crystal & symmetry & case & theory & remark & result \\
\hline
WRh4Pt4 & I4/mmm & - & DFT (PBEsol) & - & density of states N(E) averaged over approximately EF ± 0.2 eV 0.943 states/eV per atom \\
Ir5Pt & Cmmm, No. 65 & (010) face, 5.8 Å thick & r2SCAN meta-GGA & - & density of states N(E) averaged over approximately EF ± 0.2 eV 1.281 states/eV per atom \\
ZrRuSb & F-43m, No. 216 & (110) face, 6.6 Å thick & r2SCAN+SOC & - & density of states N(E) averaged over approximately EF ± 0.2 eV 1.018 states/eV per atom \\
Rh8In & I4/mmm, No. 139 & - & r2SCAN meta-GGA & - & density of states N(E) averaged over approximately EF ± 0.2 eV 1.557 states/eV per atom \\
YRh2B2C & I4/mmm, No. 139 & (100) face, 5.6 Å thick & HISS+SOC & - & density of states N(E) averaged over approximately EF ± 0.2 eV 0.217 states/eV per atom \\
Mg6MnGa2 & - & (10-10)-oriented film, around 14 Å in thickness, indices relative to the ordered structure's axes, outermost Ga exchanged for Sn & HSE06 hybrid DFT & - & density of states N(E) averaged over approximately EF ± 0.2 eV 0.412 states/eV per atom; DOS spin polarization near EF -6.89 %; highest spin magnetic moment among all atomic sites 4.355 μ_B \\
Hf3RuPd2 & P4/mmm & (110) surface, 4.5 Å film & r2SCAN meta-GGA & - & density of states N(E) averaged over approximately EF ± 0.2 eV 0.739 states/eV per atom \\
ZrTaC & - & (110)-oriented film, around 9 Å in thickness, indices relative to the ordered structure's axes, outermost C exchanged for Ge & N12 & - & density of states N(E) averaged over approximately EF ± 0.2 eV 0.814 states/eV per atom \\
La2Rh & R-3m, No. 166 & (11-20) face, 10.6 Å thick & r2SCAN+SOC & - & density of states N(E) averaged over approximately EF ± 0.2 eV 0.925 states/eV per atom \\
Au2Cu & Pnma, No. 62 & (010) face, 4.0 Å thick & r2SCAN meta-GGA & doubtful & density of states N(E) averaged over approximately EF ± 0.2 eV 0.289 states/eV per atom \\
Zr4NbZn5 & P4/mmm, No. 123 & (110) face, 9.5 Å thick & DFT (PBEsol) & - & density of states N(E) averaged over approximately EF ± 0.2 eV 0.866 states/eV per atom \\
HfTi2C3 & I4/mmm, No. 139 & (110) face, 13.3 Å thick & r2SCAN meta-GGA & - & density of states N(E) averaged over approximately EF ± 0.2 eV 0.137 states/eV per atom \\
Mn3B2 & P4/mbm, No. 127 & (101) face, 5.1 Å thick & DFT (PBEsol) & - & density of states N(E) averaged over approximately EF ± 0.2 eV 0.878 states/eV per atom; DOS spin polarization near EF 19.31 %; highest spin magnetic moment among all atomic sites 2.728 μ_B \\
Ti2PdCu2Zn2 & R-3m & (10-11) surface, 3.6 Å film & r2SCAN meta-GGA & - & density of states N(E) averaged over approximately EF ± 0.2 eV 0.617 states/eV per atom; DOS spin polarization near EF 9.32 %; highest spin magnetic moment among all atomic sites 0.993 μ_B \\
NbCu2 & - & (110)-oriented film, ~10 Å thick ({100} of the parent cubic lattice), outermost Cu replaced by Ag & r2SCAN meta-GGA & - & density of states N(E) averaged over approximately EF ± 0.2 eV 0.717 states/eV per atom \\
TaRuGe & P-6m2, No. 187 & (11-20) face, 4.3 Å thick & HSE06 hybrid DFT & doubtful & density of states N(E) averaged over approximately EF ± 0.2 eV 0.617 states/eV per atom \\
PdAu3Sn6 & P2_1/c, No. 14 & (001) face, 19.2 Å thick & DFT (PBEsol) & doubtful & density of states N(E) averaged over approximately EF ± 0.2 eV 0.387 states/eV per atom \\
Au3In4Sb2 & Immm, No. 71 & (010) face, 4.7 Å thick & r2SCAN+SOC & doubtful & density of states N(E) averaged over approximately EF ± 0.2 eV 0.332 states/eV per atom \\
WPd4Au & Pmmm, No. 47 & (110) face, 4.5 Å thick & HSE12 & doubtful: the average over energy may be far from the value at the Fermi level itself, and can even change the other way & density of states N(E) averaged over approximately EF ± 0.2 eV 0.311 states/eV per atom \\
TaW2Mo & P4mm, No. 99 & (110) face, 4.5 Å thick & SG4 & - & density of states N(E) averaged over approximately EF ± 0.2 eV 1.195 states/eV per atom \\
FeRhS4 & P2_1/c, No. 14 & (010) face, 5.5 Å thick & r2SCAN meta-GGA & - & density of states N(E) averaged over approximately EF ± 0.2 eV 0.552 states/eV per atom \\
Fe2Co2Ni & I4mm & - & vdW-DF-cx & - & density of states N(E) averaged over approximately EF ± 0.2 eV 1.142 states/eV per atom; DOS spin polarization near EF -32.60 %; highest spin magnetic moment among all atomic sites 2.415 μ_B \\
MoRuAl4 & Cmmm, No. 65 & (100) face, 6.8 Å thick & vdW-DF-C09 & - & density of states N(E) averaged over approximately EF ± 0.2 eV 0.780 states/eV per atom \\
MgPt2Al & I4/mmm & (100) surface, 10.2 Å film & vdW-DF3-opt2 & - & density of states N(E) averaged over approximately EF ± 0.2 eV 0.422 states/eV per atom \\